{"formula": "InGaZnO4 in a low-density amorphous state at 4.75 g/cm³", "case": "Ga atom (bonded to 4 O; 2.94 Å from the defect) at interstitial H (charge +1; as a hydroxyl; nearest metals Zn at 2.3 Å, Zn at 2.4 Å, In at 2.6 Å, Zn at 2.7 Å and Ga at 2.9 Å)", "xc": "DFT-r2SCAN", "remark": "not checked against measurements; a learned potential made the glass; without the cell's charged background, about 0.2 eV higher per unit of positive charge; with the core hole its sign may differ", "initial-state Ga 1s binding-energy shift (relative to its element's mean in the defect-free film) [eV]": 0.29, "initial-state Ga 1s binding-energy shift (relative to the same atom without the defect) [eV]": 0.15}
{"formula": "non-crystalline Ga-Zn oxide of metal composition Ga:Zn = 2:1", "case": "24 Zn atoms, sample 1, generated by quenching, no defect introduced", "xc": "HSE06 on r2SCAN geometries", "remark": "such values missed their lab check; a learned potential made the glass", "mean size of the quadrupole coupling C_Q of ⁶⁷Zn (over all) [MHz]": 22.4, "mean size of the quadrupole coupling C_Q of ⁶⁷Zn (over the 18 bonded to 4 O) [MHz]": 21.5, "mean size of the quadrupole coupling C_Q of ⁶⁷Zn (over the 4 bonded to 5 O) [MHz]": 21.1}
{"formula": "silicon", "case": "substitutional sulfur adjacent to substitutional carbon, charge +1, C3v symmetry, local vibrational mode: the only one, 2-fold degenerate", "xc": "RPBE at r2SCAN's lattice", "harmonic wavenumber (64-site cell, one k-point) [cm-1]": 740}
{"formula": "amorphous Si3N4 with 4.3 NH2 and 4.3 NH per nm²", "case": "reaction [C2H3O2]* + HfCp(NMe2)3 → NMe2* + [C2H3O2]Hf(C5H5)(NMe2)2 (HfCp(NMe2)3 = (cyclopentadienyl)tris(dimethylamido)hafnium) at a full inhibitor layer of acetic acid (bound by AcOH + NH2* → C2H3O2* + NH3; 4.3 per nm²), 1.16 nm² cell", "xc": "optB88-vdW//r2SCAN+rVV10", "remark": "not checked against measurements; its edge-sharing tetrahedra may be unusually reactive; one patch of a glass that a learned potential made; the slab has a lower form", "reaction energy (from the separated reactants to the adsorbed products) [eV]": -1.28, "reaction energy (from the separated reactants to the separated products) [eV]": -0.65}
{"formula": "a free-standing (011) film of 8 cation layers cut from polar orthorhombic (Pca21) HfO2", "case": "polar axis c, 1×2 cell, with 3 × (F⁻ added on the positive face and O replaced by F on the negative face) per 74 Å² cell", "xc": "r2SCAN+rVV10", "remark": "not checked against measurements; it may have no barrier to the lower form; only metastable", "mean bond length of O bound to 3 cations (at the polarization's negative face) [Å]": 2.10, "mean Bader charge of O bound to 3 cations (at the polarization's negative face) [e]": -1.30}
{"formula": "clean (111) surface of rhodium", "case": "aniline adsorbed, 0.99 nm² periodic slab model", "xc": "transition-state theory on rev-vdW-DF2//r2SCAN+rVV10", "remark": "this method missed its lab check on desorption; its electronic state is in doubt; r2SCAN+rVV10's magnetism here may be an artefact", "Arrhenius activation energy of molecular desorption (250 °C) [eV]": 2.82, "log10 of the rate constant of molecular desorption in s⁻¹ (150 °C)": -13.8, "log10 of the rate constant of molecular desorption in s⁻¹ (250 °C)": -7.4, "log10 of the rate constant of molecular desorption in s⁻¹ (350 °C)": -3.0, "log10 of the rate constant of molecular desorption in s⁻¹ (450 °C)": 0.1}
{"formula": "quartz (silicon dioxide)", "sg": "P3221", "case": "silicon-site gold, charge +1, spin 1, about C1 symmetry, nucleus: O with 2 Si at 1.59 to 1.63 Å, 4.06 Å from the atom with the most spin", "xc": "DFT-HSE06", "principal ¹⁷O hyperfine value (smallest in size) [MHz]": 2.79, "principal ¹⁷O hyperfine value (middle in size) [MHz]": 2.90, "principal ¹⁷O hyperfine value (largest in size) [MHz]": -11.6, "core-polarization part of the isotropic ¹⁷O hyperfine coupling [MHz]": 3.97}
{"formula": "bare Cu(111)", "case": "one impact of a neutral 25 eV Ar atom, incident along the normal, aimed at a point 0.1 Å from the highest Cu atom, on a line that passes 0.10 Å from Cu at the top and 1.36 Å from Cu 2.1 Å below the top, slab at 0 K, depths below the host's highest atom, negative above it", "xc": "r2SCAN molecular dynamics", "remark": "one trajectory, not a mean", "distance from the projectile to its nearest atom (at 1.2 fs) [Å]": 3.97, "distance from the projectile to its nearest atom (at 7.1 fs) [Å]": 3.32, "distance from the projectile to its nearest atom (at 13 fs) [Å]": 2.68, "distance from the projectile to its nearest atom (at 19 fs) [Å]": 2.03, "distance from the projectile to its nearest atom (at 25.6 fs) [Å]": 1.44, "distance from the projectile to its nearest atom (at 27.1 fs) [Å]": 1.39}
{"formula": "clean Ge(100)-p(2×2) with buckled dimers", "case": "O atom (bonded to 2 Ge of the surface) of reacted N2O (split into N2 (with no bond to the surface) and O (on Ge)), surface concentration Γ = 0.78 nm⁻²", "xc": "PBEsol ΔSCF on r2SCAN+rVV10 geometries", "remark": "not checked against measurements; other products may be lower", "core-level O 1s binding-energy shift (relative to O bonded to N in gaseous N2O) [eV]": -6.95}
{"formula": "pristine α-Al2O3(0001)", "case": "Cl atom (bonded to Al of the surface) of the adsorbed product of the step SiMe3Cl → SiMe3* + Cl*, surface concentration Γ = 0.73 nm⁻²", "xc": "r2SCAN ΔSCF on r2SCAN+rVV10 geometries", "remark": "not checked against measurements; the product may have lower forms", "core-level Cl 2p3/2 binding-energy shift (relative to Cl bonded to Si in gaseous SiMe3Cl) [eV]": -2.29, "initial-state part of the Cl 2p3/2 shift (relative to Cl bonded to Si in gaseous SiMe3Cl) [eV]": -1.51, "final-state (screening) part of the Cl 2p3/2 shift (relative to Cl bonded to Si in gaseous SiMe3Cl) [eV]": -0.78}
{"formula": "clean (100) surface of TiN", "case": "HfCl4 adsorbed on a full inhibitor layer of butylphosphonic acid (bound by BuPO3H2 → PC4H10O3* + ½ H2; 5.6 per nm²), less one molecule per cell,, 1.78 nm² periodic slab model", "xc": "r2SCAN+rVV10", "remark": "not checked against measurements", "molecular adsorption energy (negative if bound) [eV]": -0.49}
{"formula": "O vacancy in the near-interface region of crystalline monoclinic HfO2(001) on amorphous SiO2", "case": "in monoclinic HfO2, 0.8 Å from interface 2, at a 2-Hf coordinated site", "xc": "HISS", "remark": "one site in one model; one charge is only metastable; the same calculation in HSE06 missed its lab check", "transition level above valence band of monoclinic HfO2 (-1/-2) [eV]": 6.71}
{"formula": "gaseous GeH2(OH)⁺", "case": "singlet, cation of: dihydrido(hydroxo)germanium", "xc": "ωB97X-D3(BJ)", "Ge-H distance (center to ligand) [Å]": 1.511, "Ge-O distance [Å]": 1.696, "H-Ge-H angle [degrees]": 129, "smallest H-Ge-O angle [degrees]": 112, "largest H-Ge-O angle [degrees]": 119}
{"formula": "wurtzite AlN with Sc on 41.7% of the cation sites, with the dopants confined to every second basal plane", "case": "stress-free, Al28Sc20N48 cell, uniform polarization reversal through the layered hexagonal structure", "xc": "DFT-PBEsol", "spontaneous polarization (half the charge switched along c) [μC/cm²]": 108.3}
{"formula": "Cu in place of one Mo atom 2.1 Å below the Mo(110) surface", "xc": "r2SCAN+rVV10 on rescaled rev-vdW-DF2 geometries", "remark": "the same calculation in rev-vdW-DF2 missed its lab check on pure metals", "substitution energy (Cu taken from solid Cu, Mo returned to solid Mo) [eV]": 1.21, "segregation energy (from the like site 4.4 Å deep, negative if this site is favored) [eV]": 0.04}
{"formula": "CH2CH2CH2CH2CH2CH2 ring adsorbed on Ir(111)", "xc": "rev-vdW-DF2", "remark": "this method missed its lab check", "adsorption energy (negative if bound) [eV]": -0.71, "formation energy (against CH4(g) and H2(g)) [eV]": 3.10}
{"formula": "the gas-phase dissociation Ir(PF3)2 → Ir(PF3) + PF3", "xc": "r2SCAN-D4//ωB97X-D3(BJ)", "remark": "not checked against measurements", "bond dissociation energy at 0 K [eV]": 1.77}
{"formula": "B2 LaTl", "xc": "PBEsol + Boltzmann transport with electron-phonon scattering", "remark": "the same calculation in r2SCAN missed its lab check on Hall coefficients for a constant mean free path", "ordinary weak-field Hall coefficient at 295 K (negative if electron-like) [×10⁻¹⁰ m³/C]": -10.6, "phonon-limited Hall mobility at 295 K [cm²/(V s)]": 16}
{"formula": "first intermediate in the aqueous oxidation of the Si-Si bond of SiHF2-SiH3 (a cluster model of silicon) by HO2⁻", "case": "3 further explicit waters, etchant at 1 mol/L, multistep oxidation; at this point: adduct", "xc": "B3LYP-D4/C-PCM", "Si-Si distance (bond to the leaving group) [Å]": 2.347, "Si-O distance (new bond) [Å]": 1.998, "angle between the new bond and the bond to the leaving group [degrees]": 90}
{"formula": "single Ga atom on suspended single-layer 1H-NbS2 with one V_S in the top face", "xc": "r2SCAN+rVV10 on rev-vdW-DF2 geometries", "remark": "this method missed its lab check; noisy, as this method makes the sheet falsely magnetic", "energy relative to the free atom (at the transition state for passing through) [eV]": 0.20, "energy relative to an adatom on the pristine sheet (at the transition state for passing through) [eV]": 3.43}
{"formula": "thermal atomic layer deposition of TaSi2 on the Si-terminated TaSi2(10-12) surface using TaCp(CO)4 followed by SiH2Cl2", "case": "doses: 10 Pa for 2 s then 100 Pa for 10 s, with 5 s purges", "xc": "a mean-field microkinetic model on optB88-vdW//rev-vdW-DF2 (worse than guessing on published processes)", "remark": "this model missed its lab check; the model has no sink for the precursor's carbon, so any that stays limits growth; some by-products' volatility is assumed; saturation is unsure, as dense layers rebuild the surface; no growth of TaSi2, with solid SiC favoured; that may be false, as this functional puts deposition too far uphill", "net Si growth per cycle (100 °C) [atoms/nm²]": 0.00, "net Ta growth per cycle (100 °C) [atoms/nm²]": 0.00, "net Si growth per cycle (200 °C) [atoms/nm²]": 0.00, "net Ta growth per cycle (200 °C) [atoms/nm²]": 0.00, "net Si growth per cycle (300 °C) [atoms/nm²]": 0.00, "net Ta growth per cycle (300 °C) [atoms/nm²]": 0.00}
{"formula": "HZO", "sg": "P21", "case": "oxygen-site phosphorus, ordered alloy structure, 2a position with a local environment of 2 Zr, 1 Hf and 1 O at distances averaging 2.21 Å, each μ fixed at its elemental reference value", "xc": "DFT-HSE06", "remark": "an unsure finite-size correction; not checked against measurements", "formation energy with Fermi level at valence band top (charge +5) [eV]": -6.11}
{"formula": "83° (1 0 -1)/(-3 3 -2) asymmetric grain boundary in C11b MoSi2", "xc": "DFT-PBEsol", "remark": "not checked against measurements", "grain boundary energy [J/m²]": 1.83}
{"formula": "amorphous Ga-Zn oxide (Ga:Zn = 1:2)", "case": "O atom (bonded to 1 Ga and 2 Zn; 2.89 Å from the defect) at an O vacancy holding one H (charge +1; as H on metal; the missing O was bonded to 2 Ga and 1 Zn; nearest metals Ga at 1.8 Å, Zn at 1.9 Å, Zn at 2.5 Å, Ga at 3.2 Å and Zn at 3.6 Å)", "xc": "DFT-r2SCAN", "remark": "not checked against measurements; a learned potential made the glass; includes a lasting rearrangement of the glass; without the cell's charged background, about 0.2 eV higher per unit of positive charge; with the core hole its sign may differ", "initial-state O 1s binding-energy shift (relative to its element's mean in the defect-free film) [eV]": 0.08, "initial-state O 1s binding-energy shift (relative to the same atom without the defect) [eV]": 0.15}
{"formula": "regular carbon-carbon bond close to the polar-face 4H-SiC/SiO2 interface in model 4", "case": "1.1 Å into the 4H-SiC from interface 1, the Si face, (0001), of 4H-SiC against SiO2, at a site bonded to 1 C + 3 Si", "xc": "DFT-r2SCAN", "remark": "one site in one model; one charge is only metastable; the defect moves or rebonds away from this site; the same calculation in HSE06 missed its lab check", "transition level above valence band of 4H-SiC (+2/0) [eV]": -0.31, "transition level above valence band of 4H-SiC (+1/0) [eV]": -1.29}
{"formula": "pristine cobalt (0001) substrate", "case": "surface Co atom (bonded to 9 Co, and to C and N of the adsorbate; level with the adsorbate-free surface's top heavy atom) beside the adsorbed product of the step aniline → NHPh* + H* (aniline dissociates at a bond to H), surface concentration Γ = 1.19 nm⁻²", "xc": "r2SCAN ΔSCF on r2SCAN+rVV10 geometries", "remark": "its lab check passed, but had no case like this; its calibration, in a metal, may not carry over; the product may have lower forms; about the mean of a spin-split line", "core-level Co 2p3/2 binding energy (from the Fermi level, calibrated to one measured line) [eV]": 778.35}
{"formula": "clean (010) face of orthorhombic NiSi (Pnma, shortest axis b)", "case": "C atom (bonded to 3 H and C) of intact adsorbed acetic acid, surface concentration Γ = 0.89 nm⁻²", "xc": "RPBE ΔSCF on r2SCAN+rVV10 geometries", "remark": "not checked against measurements; the thin slab distorts; the surface is metastable, as it has a lower form; at best metastable, as a reacted form is lower", "core-level C 1s binding-energy shift (relative to C bonded to 3 H and C in gaseous AcOH, after adding the adsorbate-free surface's work function) [eV]": -2.17}
{"formula": "[Cu(C2H7NO)2(H2O)2]2+ cation in aqueous media", "case": "octahedral, doublet, ligand bound by 2 alcohol OH and 2 amine N, protonated at coordinated alcohol O ×2; ligand, in any protonation state: ethanolamine", "xc": "B3LYP-D4/C-PCM with no outer waters", "highest harmonic wavenumber [cm-1]": 3831}
{"formula": "cyclo[CH(SiI2)CHCHCHCH](ads) → C5H5(ads) + SiI2(ads) over Si-terminated NbSi2 (10-12)", "xc": "harmonic transition-state theory on rev-vdW-DF2", "remark": "this method missed its lab check on barriers; a bond is so stretched that an adsorbate may be little more than its pieces; further bonds break past the saddle", "log10 of the forward rate constant in s⁻¹ (200 °C)": 2.0, "log10 of the forward rate constant in s⁻¹ (300 °C)": 4.1, "log10 of the forward rate constant in s⁻¹ (400 °C)": 5.6}
{"formula": "ZrO2, tetragonal, S.G. P42/nmc, cation sites 6.25% Y and 6.25% Ta", "case": "zero external stress, random alloy modelled by one Zr28Y2Ta2O64 SQS", "xc": "DFT-HSE06", "remark": "the same calculation in r2SCAN+rVV10 missed its lab check", "mean static permittivity (at fixed strain)": 51.8, "lowest principal static permittivity (at fixed strain)": 20.4, "middle principal static permittivity (at fixed strain)": 61.5, "highest principal static permittivity (at fixed strain)": 73.6}
{"formula": "non-crystalline In-Ga oxide of metal composition In:Ga = 3:1", "case": "O atom (bonded to 2 In and 1 Ga; 3.78 Å from the defect) at interstitial H (charge -1; as a hydroxyl; nearest metals In at 2.6 Å, In at 2.6 Å, In at 2.7 Å, Ga at 2.8 Å and Ga at 2.9 Å)", "xc": "LAK on r2SCAN geometries", "remark": "such values missed their lab check; a learned potential made the glass; it may ionize in a larger cell; metals trap two of the electrons, and in HSE06 such forms are almost never as stable as charge +1", "quadrupole coupling C_Q of ¹⁷O [MHz]": 4.80}
{"formula": "helium–copper neutral-atom pair in isolation", "case": "lowest electronic state found, relative to the separated-atom limit", "xc": "scalar-relativistic PBE0", "remark": "not checked against measurements", "interaction energy (0.6 Å apart) [eV]": 70.27, "interaction energy (0.7 Å apart) [eV]": 41.54, "interaction energy (0.8 Å apart) [eV]": 24.66, "interaction energy (0.9 Å apart) [eV]": 14.62, "interaction energy (1 Å apart) [eV]": 8.704, "interaction energy (1.1 Å apart) [eV]": 5.245}